Calculated properties

With HISS, we obtain for an O vacancy with added NH near the interface of amorphous HfO2 on amorphous In3GaZn2O8 (0.5 Å into the amorphous In3GaZn2O8 from interface 1) (remark: one site in one model; a metastable level in HSE06; the passivant doesn't stay bonded at the defect; includes a wider rearrangement of the stack; its depth differs with its charge; the same calculation in HSE06 missed its lab check) a (+2/+1) charge transition level above the VBM of amorphous In3GaZn2O8 of 1.58 eV.

Calculations on O-site N near the a-Al2O3/a-In3GaZn2O8 interface (interface 1, depth 2.4 Å into a-In3GaZn2O8, CN(Ga) = 2, CN(Zn) = 1) with TASK (remark: one site in one model; a metastable level in HSE06; the glass itself may hold the carrier; includes a wider rearrangement of the stack; not converged with the cell's size; the same calculation in HSE06 missed its lab check) yield a (+4/+3) charge transition level above the VBM of amorphous In3GaZn2O8 of 0.55 eV, a (+3/+2) charge transition level above the VBM of amorphous In3GaZn2O8 of 1.25 eV, a (+2/+1) charge transition level above the VBM of amorphous In3GaZn2O8 of 1.56 eV and a (+1/0) charge transition level above the VBM of amorphous In3GaZn2O8 of 0.29 eV.